* tetragonal In₃IrSc₄ (P4/mmm): r2SCAN+rVV10 net magnetization 0.00 μB/atom